Task: estimate the HSE06-D3(BJ)//r2SCAN+rVV10 result for the reaction O-SiMe(NMe2)2* + H2O → O-SiMe(NMe2)(OH)* + HNMe2 (co-reactant's ligand exchange; following O-H* + SiMe(NMe2)3 → O-SiMe(NMe2)2* + HNMe2; the grafted Si is bonded to one O of the surface) on α-cristobalite SiO2(101) surface with 4.9 single silanol groups/nm² (in-plane supercell area of 1.63 nm²) (remark: not checked against measurements).
Answer: adsorption energy before reaction (negative if bound) -0.74 eV, reaction energy (from the separated reactants to the separated products) -0.16 eV and reaction energy (from the separated reactants to the separated products, at the best site found) -0.57 eV

Task: estimate the r2SCAN result for an O atom (bonded to 2 In, 1 Ga and 1 Zn; 2.86 Å from the defect) at an O vacancy (charge +2; the missing O was bonded to 2 In, 1 Ga and 1 Zn; nearest metals In at 2.4 Å, In at 2.5 Å, Ga at 2.6 Å, Zn at 2.9 Å and Zn at 3.0 Å) in amorphous In-Ga-Zn oxide (In:Ga:Zn = 3:2:1) (remark: not checked against measurements; a learned potential made the glass; without the cell's charged background, about 0.2 eV higher per unit of positive charge; with the core hole its sign may differ).
Answer: initial-state O 1s binding-energy shift (relative to its element's mean in the defect-free film) 0.22 eV and initial-state O 1s binding-energy shift (relative to the same atom without the defect) 0.20 eV

Q: What does ωB97X-D3(BJ) give for the gas-phase abstraction Rh(C2H4)2(acac) + F → Rh(CH3C(O)CHC(CH2)O)(C2H4)2 + HF (acac: acetylacetonate)?
A: The C-H distance (reacting bond in the first reactant) is 1.10 Å, the C-H Mayer bond order (reacting bond in the first reactant) is 0.96, the Hirshfeld charge on the Rh in the first reactant is 0.36 e and the Hirshfeld charge on the C at the reaction site in the first reactant is -0.12 e.

Task: estimate the RPBE//r2SCAN+rVV10 result for the reaction O-H* + (O)2SiH2* → (O)3SiH* + H2 (later ligand exchange; following O-H* + SiH2Cl2 → O-SiH2Cl* + HCl and then O-H* + O-SiH2Cl* → (O)2SiH2* + HCl; the grafted Si is bonded to two O of the surface) on hydroxylated α-Al2O3(0001), with 15.3 bridging OH per nm² (1.37 nm² cell) (remark: r2SCAN+rVV10 missed its lab check on barriers).
Answer: activation barrier 1.32 eV and reverse barrier (from the adsorbed products) 1.71 eV

Task: estimate the r2SCAN result for Re at the Σ9 symmetric tilt boundary with GB plane (114) and tilt axis [1-10] in bcc W (solute coverage of one atom per 0.85 nm²) (remark: only its sign was checked against measurements).
Answer: Rice-Wang change in the work of separation per solute atom (negative if embrittling) (solute at its most stable site on either fracture surface) 0.34 eV and change in the work of separation per area (solute at its most stable site on either fracture surface) 0.06 J/m²

Task: estimate the r2SCAN result for In-doped ZnSe (F-43m, 3.4×10²⁰ cm⁻³, 1.56% of Zn sites substituted) (periodic charge-neutral doping, pristine r2SCAN lattice constants, SOC not included) (remark: not checked against measurements).
Answer: Fermi level above the conduction band edge (undoped host with as many electrons in jellium) 0.878 eV

Q: What does transition-state theory on HSE06-D3(BJ)//r2SCAN+rVV10 give for the etch step (*Si)2(*SiH)Si• + CH3Cl(g) → (*Si)2(*SiH)SiCl + CH3(g) (the dangling bond taking Cl from CH3Cl) on H-terminated Si(100)-(2×1) (one H per dimer atom) (simulation cell of 1.18 nm²) (remark: this method missed its lab check on barriers; semilocal DFT tends to lower or remove radicals' barriers)?
A: The log10 of the rate of crossing the barrier in s⁻¹ (from the gas at 1 Torr, per free site, 25 °C) is 0.2, the log10 of the rate of crossing the barrier in s⁻¹ (from the gas at 1 Torr, per free site, 250 °C) is 1.8, the log10 of the rate of crossing the barrier in s⁻¹ (from the gas at 1 Torr, per free site, 600 °C) is 2.8, the log10 of the rate constant of crossing the barrier in s⁻¹ (from the adsorbed state, 25 °C) is 5.4, the log10 of the rate constant of crossing the barrier in s⁻¹ (from the adsorbed state, 250 °C) is 8.5 and the log10 of the rate constant of crossing the barrier in s⁻¹ (from the adsorbed state, 600 °C) is 10.2.

Task: estimate the rev-vdW-DF2 result for cyclo[CCHCHCHCCHCHCH]* → CHCHCCHCHCHCCH* on Rh(100) (remark: not checked against measurements).
Answer: reaction energy (each species adsorbed separately) -1.27 eV